Calculations on Y at the Σ9 (221)[1-10] symmetric tilt grain boundary in fcc Cu (one solute atom per 0.77 nm²) with PBEsol (remark: only its sign in r2SCAN was checked against measurements) yield a Rice-Wang ΔW_sep per solute, no solute migration to a better surface site after cleavage (< 0 embrittling) of -0.27 eV.
With RPBE, we obtain for Co at the Ir/TaN coincidence phase boundary, (111) plane of Ir against the N-terminated (0001) plane of WC-type TaN (interfacial solute density of one atom per 1.02 nm², 16:13 surface cells in coincidence at 13.9°, TaN side strained by 2.7% and 2.7%) (remark: the same calculation in r2SCAN missed its lab check; an idealized interface, with no sites tried inside the TaN; the fracture surfaces are metastable) a change in Griffith work of interfacial separation per solute atom (Rice-Wang, negative if embrittling), solute on the TaN fracture surface of 0.47 eV.
With RPBE, we obtain for Sn at the Σ9 (114)[1-10] symmetric tilt grain boundary in fcc Rh (one solute atom per 1.23 nm²) (remark: only its sign in r2SCAN was checked against measurements; the fracture surfaces are metastable) a Rice-Wang ΔW_sep per solute, no solute migration to a better surface site after cleavage (< 0 embrittling) of -0.23 eV.
With r2SCAN, we obtain for Ru at the Σ3 (111)[1-10] symmetric tilt grain boundary in bcc W (one solute atom per 0.70 nm²) (remark: only its sign was checked against measurements) a Rice-Wang ΔW_sep per solute, most favorable free-surface site on either side of the fracture (< 0 embrittling) of -0.10 eV and a ΔW_sep (solute at its lowest-energy fracture-surface site) of -0.02 J/m2.
Calculations on the Σ5 (310)[001] symmetric tilt coincidence-site-lattice boundary in CsCl-type RhAl with Ag occupying the Rh site (Γ = 1/0.84 atoms/nm²) with RPBE (remark: not checked against measurements) yield a Rice-Wang ΔW_sep per solute, most favorable free-surface site on either side of the fracture (< 0 embrittling) of -1.07 eV.
Calculations on interstitial F at the (114)[1-10] symmetric tilt grain boundary in C11b WSi2 (one solute atom per 0.82 nm²) with RPBE (remark: not checked against measurements; on the faces it's nearly two separate defects) yield a Rice-Wang ΔW_sep per solute, no solute migration to a better surface site after cleavage (< 0 embrittling) of -3.47 eV.
With PBEsol, we obtain for Ti substituting for Ni at the coincidence interface of NiAl(110) with Ta-terminated WC-type TaN(0001) (one solute atom per 1.51 nm², matched at 13:20 surface cells, rotated by 16.1°, TaN strained by 1.5% and -0.6%) (remark: the same calculation in r2SCAN missed its lab check; an idealized interface, with no sites tried inside the TaN; the conductor would break within itself first) a change in Griffith work of interfacial separation per solute atom (Rice-Wang, negative if embrittling), solute on the NiAl fracture surface of 0.24 eV.
With r2SCAN, we obtain for Si at the coincidence interface of Rh(111) with Ti(0001) (one solute atom per 1.00 nm², matched at 16:13 surface cells, rotated by 13.9°, Ti strained by 1.6% and 1.6%) (remark: this method missed its lab check; an idealized interface, with no sites tried inside the Ti; a lower structure may exist; the conductor would break within itself first) an effect of solute on work of separation, per solute atom, Rice-Wang (positive = cohesion-enhancing, negative = embrittling), Rh-side fracture surface carrying the solute of -0.66 eV and a solute-induced change in work of separation, with the solute on the Rh side after fracture of -0.11 J/m2.
Calculations on Mn occupying the Co site at the Σ9 (221)[11̄0] symmetric tilt grain boundary of fluorite-type CoSi₂ (Γ = 1/1.27 atoms/nm²) with RPBE (remark: not checked against measurements; a lower, rearranged form isn't counted; the fracture surfaces are metastable) yield a Rice-Wang ΔW_sep per solute, most favorable free-surface site on either side of the fracture (< 0 embrittling) of -0.50 eV.
Calculations on Nb at the Mo/TaN coincidence phase boundary, (110) plane of Mo against the N-terminated (0001) plane of WC-type TaN (interfacial solute density of one atom per 1.05 nm², 15:14 surface cells in coincidence at 0.4°, TaN side strained by 1.4% and -0.7%) with PBEsol (remark: the same calculation in r2SCAN missed its lab check; an idealized interface, with no sites tried inside the TaN; the fracture surfaces are metastable) yield a change in Griffith work of interfacial separation per solute atom (Rice-Wang, negative if embrittling), solute on the TaN fracture surface of -1.80 eV.